Computed values

## barium strontium titanium oxide (BaSr₂Ti₃O₉) (P3̄m1)
rigid-ion Morse (force field) results
minimum optical phonon frequency ω_min at the Γ point (imaginary modes negative): 122.6 cm^-1

## B20 CoSi (P213), -1.5% biaxial strain in the (001) plane
PET-OMat-S+D3(BJ) (machine-learned potential) results
minimum optical phonon frequency ω_min at the Γ point (imaginary modes negative): 207.5 cm^-1

## LiPbAlP2 (Pmmm)
PET-OMAD-S (machine-learned potential) results
remark: doubtful: it relaxed to a cell whose proportions differ from the given one's by over 8%
minimum optical phonon frequency ω_min at the Γ point (imaginary modes negative): -54.59 cm^-1

## Al2SbAs (P-4m2)
DFT (PBEsol) results
minimum optical phonon frequency ω_min at the Γ point (imaginary modes negative): 73.59 cm^-1

## cadmium magnesium tungsten oxide (Cd₂MgWO₆) (I4/m)
DFT (PBE) results
minimum optical phonon frequency ω_min at the Γ point (imaginary modes negative): -166.7 cm^-1
mean clamped-ion dielectric constant: 5.856
long-wavelength index of refraction (isotropic average): 2.420

## Sb₂Te₃ (R3̄m)
DFT-LDA results
minimum optical phonon frequency ω_min at the Γ point (imaginary modes negative): 52.34 cm^-1

## SnSSe (P6₃mc), +1.5% (0001) biaxial strain, out-of-plane dimension fixed
PBE+D3 results
minimum optical phonon frequency ω_min at the Γ point (imaginary modes negative): 22.35 cm^-1

## scandium gallium nitride (ScGaN₂) (R3̄m)
DFT (PBE) results
minimum optical phonon frequency ω_min at the Γ point (imaginary modes negative): 124.5 cm^-1
mean clamped-ion dielectric constant: 9.085

## tantalum molybdenum nitride (TaMoN₂) (R3̄m)
PET-OMat-S (machine-learned potential) results
remark: doubtful: it relaxed to a cell whose proportions differ from the given one's by over 8%
minimum optical phonon frequency ω_min at the Γ point (imaginary modes negative): -212.2 cm^-1

## barium scandium tantalum oxide (Ba₂ScTaO₆) (P4/mmm), uniaxial [100] strain of +0.5%
DFT (PBEsol) results
minimum optical phonon frequency ω_min at the Γ point (imaginary modes negative): -86.24 cm^-1

## VTi₃Si₃Ge (Pm)
PET-OMat-S (machine-learned potential) results
minimum optical phonon frequency ω_min at the Γ point (imaginary modes negative): 140.0 cm^-1

## B2 NiAl (Pm-3m), -1.5% biaxial strain in the (001) plane
DFT (PBEsol) results
minimum optical phonon frequency ω_min at the Γ point (imaginary modes negative): 305.6 cm^-1